Computed values

We ran r²SCAN on FeB-type titanium monosilicide (wavelength: 633, thickness: 10) and found that its least plasma energy over polarisations is 2.49 eV, its ratio of the second-greatest to the greatest of the three principal plasma energies is 0.99, its reflectance at 633 nm is 52 %, its plasmonic quality −ε1/ε2 at 633 nm is 0.00, its lightness L* is 76 and its redness a* is 1.